orthorhombic Ni5Sn (space group Cmmm) was studied in LDA (remark: doubtful: it includes the strain energy of another functional's geometry), where its ΔHf equals -0.08 eV atom⁻¹. Within r²SCAN, rhombohedral W2Ru5 (space group R-3m) (+2.4% biaxial strain in the (0001) plane) is found to have an a-axis lattice constant of 2.791 Å, a unit-cell parameter c of 45.93 Å, a volumetric mass density of 14.04 g/cc, an average nearest-neighbor distance ⟨dNN⟩ of 2.689 Å, a distance from tungsten to the closest atom in its first coordination shell of 2.693 Å and a maximum first-shell bond length around tungsten of 2.791 Å. TaNbS4 (space group Cm) was studied in MS-PBEl (remark: doubtful: it includes the strain energy of another functional's geometry), where its ΔHf equals -0.97 eV atom⁻¹. Within PET-MAD-S 1.6 (machine-learned potential), monoclinic AgSnBi2Te4 (space group P2/m) (at 8 GPa) is found to have a volume per atom of 27.5 Å³/atom.